r²SCAN on r²SCAN+rVV10 geometries gives an O atom (in C11H10Co2O5; bonded to C; one of 3 alike) of the adsorbed product of the step CCTBA → CO* + C11H10Co2O5* (CCTBA dissociates at its Co-C bond) on clean m-HfO$_2$($\bar{1}$11) (adsorbate coverage of 0.76 per nm²) (remark: the product may have lower forms) a ground-state QTAIM charge of O of -1.15 e and a CLS_max − CLS_min for O 1s over like atoms (initial state) of 0.13 eV. r²SCAN on r²SCAN+rVV10 geometries gives an O atom (bonded to H and C, and to Ti of the surface; donating an H bond to F) of intact adsorbed acetylacetone (enol) on fluorinated anatase TiO$_2$(101) slab with F densities of 5.2 nm⁻² (terminal) and 5.2 nm⁻² (bridging) (adsorbate coverage of 0.86 per nm²) (remark: a bond of the surface opens) a ground-state QTAIM charge of O of -1.25 e, a net Bader charge of the core-ionized oxygen atom, core-hole charge included of -0.79 e and an extra electrons in the adsorbate's Bader volumes with the core hole relative to the ground state (overestimate of charge transfer) of 0.16. r2SCAN predicts that a pair made of substitutional S on the O site and substitutional Be on the Ga site in beta-Ga$_2$O$_3$ (C2/m, no. 12) (defect charge +3, 4-fold O site (O–Ga 1.87–2.07 Å) and 6-fold Ga site (Ga–O 1.94–2.07 Å)) has an O Bader charge averaged over 2 atoms of the type with the lower signed value among 2 types 2.1 Å from the defect center of -1.41 e, a mean net Bader charge of 2 oxygen atoms located 2.1 Å from the center of the defect (algebraically higher of 2 site types there) of -1.28 e, a Bader partial charge q on one oxygen atom lying 2.6 Å from the defect center of -1.40 e, a mean Bader charge on 2 Ga atoms at 2.7 Å from the defect centre of 1.95 e, a Bader partial charge q on one gallium atom lying 2.9 Å from the defect center of 1.78 e and a Bader partial charge q on one oxygen atom lying 3.0 Å from the defect center of -1.28 e. r²SCAN on r²SCAN+rVV10 geometries gives an O atom (in C4H10AlO4; bonded to C and O; accepting an H bond from O) of the adsorbed product of the step O-AlMe(OiPr)* + O3 → O-Al(OiPr)(OOOMe)* (earlier: AlMe2(OiPr) monomer binds at O-H and loses Me as CH4) on hydroxylated α-Al$_2$O$_3$(0001) (15.3 bridging OH/nm²) (adsorbate coverage of 0.73 per nm²) (remark: the product may have lower forms) a ground-state QTAIM charge of O of -0.64 e.